rhombohedral NaOsF6 [R-3, rhombohedral] / AM05 / largest spin moment on one atom 2.162 μB